Calculated properties

| Crystal | Symmetry | Method | Re ε_r at 633 nm wavelength | Imaginary part of the relative permittivity at 633 nm |
|---|---|---|---|---|
| ZrTaV2Ge2 | P4mm, tetragonal | r²SCAN | 2.8 | 24 |
| La2NbRh4As3 | P-4m2, tetragonal | r²SCAN | 9.1 | 18 |